DFT results

PBEsol predicts that orthorhombic LaCe₃In₂Ge₄ (Amm2) has a ΔE_mix vs. P4/mbm La₂InGe₂ and P4/mbm Ce₂InGe₂ of 4.477 meV/atom, a polycrystalline Poisson's ratio ν (Hill average) of 0.252, a polycrystalline longitudinal sound velocity of 4.082 km/s, a speed of sound (shear waves, polycrystal) of 2.350 km/s and a θD from the mean sound velocity of 270.1 K.